We ran r2SCAN+rVV10 on a shorted capacitor of tetragonal (P4mm) PbTiO3 (001) between Ir(001) electrodes (16 cation planes thick, ending in TiO2 below and PbO above, fcc Ir strained to fit the film, abrupt single-domain model, polarized away from the top interface, at the interface that the polarization points away from) (remark: not checked against measurements) and found that its areal number density of film O to electrode Ir contacts is 6.6 per nm², its length of the shortest contact between oxygen in the film and iridium in the electrode is 2.02 Å, its average contact length d_avg from oxygen in the film to iridium in the electrode is 2.02 Å, its areal number density of film Pb to electrode Ir contacts is 6.6 per nm², its length of the shortest contact between lead in the film and iridium in the electrode is 2.69 Å and its average contact length d_avg from lead in the film to iridium in the electrode is 2.69 Å.